First-principles data

According to DFT-r2SCAN, SnGeO4 [No. 13] has a volume per atom of 10.5 Å^3/atom.
According to r2SCAN+rVV10, BaPaReN4 [P4/nmm] has a volume per atom of 14.4 Å^3/atom.